Calculated properties

## orthorhombic ordered Si₂.₅Ge₀.₅C₂ (Imm2, orthorhombic)
TPSS results
calculated band gap: 0.00 eV